Computed values

With AMSET (on r2SCAN's bands), we obtain for CuMg2AlTe4 in I-4 (light: 450, lifetime: 1, gap: HSE06, bands: semilocal) a mobility of electrons in the cell of 462.1 cm²/(V s) and a mobility of holes in the cell of 49.8 cm²/(V s).

Calculations on orthorhombic YTi₂O₅ in Pmn2₁, No. 31 with r2SCAN+U yield a density of 4.30 g/cm³ and an energy above competing phases of 71 meV/atom.

Calculations on LTT Pr₂NiO₄ with UppASD on a fit to orders in HSE06 yield a Néel temperature that the spin dynamics takes of 356 K, a frequency of the highest magnons at 300 K of 23.6 THz and a width of the highest magnons' line at 300 K of 3.9 THz.

Calculations on monoclinic KNaBaMgI₆ in Cc, No. 9 with HSE06 with spin-orbit coupling yield a band gap with spin-orbit coupling in HSE06 of 4.24 eV, a spin splitting at the valence edge in HSE06 of 10 meV, a linear coefficient of the valence edge's spin splitting in HSE06 of 0.12 eV Å, a share of Rashba's pattern in the valence edge's spins in HSE06 of 35 %, a share of the valence edge's spins on one axis in HSE06 of 53 % and an overall share of the valence edge's spins on one axis in HSE06 of 53 %.